DFT results

We ran GGA-PBEsol on GaSbAl4N2P4 (space group Cm) and found that its energy of formation is -0.5 eV per atom.

When intermetallic SrCa3MgIn3 (space group R3m) (R3m chemical order, 25% hetero-pairs) is calculated with HSE06 hybrid DFT (remark: doubtful: it includes the strain energy of another functional's geometry), the energy of formation is -0.4 eV per atom.

We ran PET-OMat-S (machine-learned potential) on intermetallic Ti15Ru (space group Pm-3m) and found that its lowest optical phonon at the zone centre (negative if imaginary) is -123.2 cm⁻¹.

When SiNH6F (space group R3m) is calculated with HSE06+BSE, the median energy of the optical transitions is 8.653 eV.

We ran GGA-PBEsol on hafnium titanium molybdenum oxide (HfTiMo2O10) (space group P-1) (+2.4% axial strain along [001] at fixed cross-section) (remark: doubtful) and found that its hole mass (harmonic mean over directions) is 0.674 m_e.

When C10H6As4O4 (space group Fmmm) (under biaxial strain of +2.4% in the (001) plane) is calculated with r2SCAN+D3(BJ), the longest distance from H to its first shell of neighbours is 1.076 Å.

We ran GGA-PBEsol on GaAgSO (space group Pc) (P1 chemical order, 50% hetero-pairs) and found that its mean electron mass is 0.15 electron masses.

We ran HSE06+D3 on C2H4N2Se2 (space group P21/c) and found that its volume is 14 Å³ per atom.

When intermetallic TaPt5 (space group C2/m) is calculated with EAM (force field), the bulk modulus is 227 GPa.

When intermetallic EuAgAl3 (space group I4mm) is calculated with HSE06 hybrid DFT, the bulk modulus is 63 GPa.

When intermetallic Ti2VNi3 (space group R-3m) (-2% strain applied along the [1-100] axis) is calculated with vdW-DF2, the density of states within about 0.2 eV of the Fermi level is 1.388 states/eV per atom.

We ran PET-OMat-S (machine-learned potential) on intermetallic WNi4Al3 (space group I4/mmm) and found that its elastic constant C44 is 97.67 GPa, its Poisson's ratio (Hill average) is 0.326, its longitudinal speed of sound in a polycrystal is 5.682 km/s, its transverse speed of sound in a polycrystal is 2.889 km/s and its elastic Debye temperature is 414.4 K.